Simulation summary

PBEsol ΔSCF on r2SCAN+rVV10 geometries predicts that a surface Hf atom (bonded to 6 O, and to Cl of the adsorbate; 1.7 Å below the adsorbate-free surface's top heavy atom) beside reacted SiH3Cl (split into SiH3 (on Hf and O) and Cl (on Hf)) on hydroxylated monoclinic HfO2(-111), with 2.3 terminal OH and 2.3 bridging OH per nm² (coverage 0.76 per nm²) (remark: its lab check passed, but had no case like this; other products may be lower; less sure for a transition metal in a compound) has a ΔEB(Hf 4f7/2) relative to the substrate line of 0.09 eV.